The etch step (*Si)2(*SiH)SiBr + HF(g) → (*Si)2SiBrF + *SiH2 (HF breaking the Si-Si dimer bond) on hydrogen-passivated Si(100)-2×1 surface with one hydrogen atom on each dimer atom (simulation cell of 1.18 nm²) was studied in RPBE//r²SCAN+rVV10 (remark: r2SCAN+rVV10 missed its lab check on barriers), where its barrier height ΔE‡ above the adsorbed pre-reaction complex equals 1.81 eV, its ΔE‡ measured from the separated reactants equals 1.81 eV and its backward activation energy Ea,b equals 2.34 eV.
A substitutional Sr impurity at the In site in InP (indium(III) phosphide) was studied in DD-RSH-CAM (remark: a charge may not be stable; this method missed its lab check on levels), where its zero-phonon transition energy for electron capture by the q = 0 defect equals 1.09 eV, its E_rel (e⁻ capture at q = 0) equals 0.34 eV, its mean phonon energy ħω for electron capture at q = 0 equals 19 meV, its Huang–Rhys factor (lower bound) for electron capture in the 0 charge state equals 18.4, its classical barrier height Eb for radiationless electron capture at defect charge 0 equals 0.41 eV and its free-to-bound emission peak (radiative electron capture, initial q = 0) equals 0.75 eV.
the reaction CCCCC* → CCC* + C2* on Al/Sc-terminated Al3Sc(111) was studied in harmonic transition-state theory on rev-vdW-DF2 (remark: this method missed its lab check on barriers; the surface itself rearranges), where its log10 kf(200 °C) in s⁻¹ equals -0.2, its log10 kf(300 °C) in s⁻¹ equals 2.1, its log10 kf(400 °C) in s⁻¹ equals 3.8 and its log10 kb (s⁻¹ per site, unit coverages) at 300 °C equals 0.4.
Within r²SCAN+rVV10 with HSE06 band edges, a substitutional Ti impurity at the Mo site in 2H-molybdenum(IV) sulfide (space group P63/mmc) (dopant-favourable growth limit, (Δμ_Ti, Δμ_Mo) = (-3.15, -1.56) eV with respect to the elements) (remark: the defect may not keep this charge in a larger cell; not checked against measurements) is found to have a formation energy (charge +1, Fermi level at VBM) of 1.74 eV.
A C atom (in C4H10AlO4; bonded to H, O and 2 C) of the adsorbed product of the step O-AlMe(OiPr)* + O3 → O-Al(OiPr)(CH2-OOOH)* (earlier: AlMe2(OiPr) monomer binds at O-H and loses Me as CH4) on hydroxylated α-cristobalite SiO2(101) (single silanols, 4.9 OH/nm²) (areal coverage of 0.61 per square nanometer) was studied in r²SCAN ΔSCF on r²SCAN+rVV10 geometries (remark: not checked against measurements; the product may have lower forms), where its EB(C 1s) − EB(C 1s of C bonded to H, O and 2 C in gaseous AlMe2(OiPr)) equals -0.01 eV, its initial-state part of the C 1s shift (relative to C bonded to H, O and 2 C in gaseous AlMe2(OiPr)) equals 0.59 eV and its final-state (screening) part of the C 1s shift (relative to C bonded to H, O and 2 C in gaseous AlMe2(OiPr)) equals -0.60 eV.
Within r²SCAN ΔSCF on r²SCAN+rVV10 geometries, a Si atom (bonded to N and 3 C) of gaseous aminotrimethylsilane (SiMe3(NH2)) (free gas-phase molecule) is found to have a Si 2p3/2 XPS binding energy on the vacuum scale with single-line experimental calibration of 106.03 eV, a Si 2p3/2 chemical shift referenced to the silicon atom bonded to 4 H in the free SiH4 molecule of -1.07 eV, a ΔBE_initial(Si 2p3/2) vs. Si bonded to 4 H in SiH4(g) of -0.61 eV and an electronic relaxation part of the silicon 2p3/2 XPS shift, referenced to Si attached to 4 H in SiH4 vapour of -0.46 eV.
An O atom (bonded to 3 In at 2.09 to 2.13 Å) in amorphous 3:2:1 indium-gallium-zinc oxide (quenched, defect-free, sample ID 1) was studied in HSE06 on r²SCAN geometries (remark: such values missed their lab check; a learned potential made the glass), where its ¹⁷O quadrupolar coupling constant C_Q equals 4.95 MHz.
Within PBE0-D3(BJ)//ωB97X-D3(BJ), the gas-phase abstraction Rh(acac)(cod) + OH → Rh(CH3C(O)CHC(CH2)O)(cod) + H2O (acac: acetylacetonate, cod: 1,5-cyclooctadiene) (remark: the same calculation in ωB97M-V missed its lab check on activation energies; part of the path wasn't followed, so the barrier may be higher) is found to have an enthalpy of activation at 298 K (doublet pathway, from separated reactants) of -18.4 kJ mol⁻¹.